MoTiAgAl6 (P2), at 7.5 GPa | LDA | volume: 14.6 Å³/atom